CuCo5Te8 in F-43m by vdW-DF-C09 -> density of states N(E) averaged over approximately E$_F$ ± 0.4 eV 0.570 states/eV per atom
YGa$_2$AlN$_4$ in Pm by MACE-MPA-0 (machine-learned potential) -> formation energy per atom -0.9 eV per atom